First-principles data

Calculations on AlGaGe2O7 in Cc with HSE06 hybrid DFT yield a calculated energy band gap of 5.12 eV.
Calculations on a Sb dopant on an As site in trigonal HfTiAsP in P-3m1 (1 in 8) with HSE06 hybrid DFT yield a substitutional energy of 1.09 eV.